| Formula | Space group | Theory | Calculated absorption onset energy minus bandgap [eV] | Direct absorption onset at α = 10 μm⁻¹ [eV] | Coefficient of direct absorption for 589 nm light [per μm] | Maximum theoretical PV efficiency for a 0.5-micrometer-thick absorber (direct absorption only) [%] |
|---|---|---|---|---|---|---|
| As4BeGe2Zn | I-42m, No. 121 | r²SCAN shifted to the HSE06 gap | 0.34 | 1.91 | 15 | 10.2 |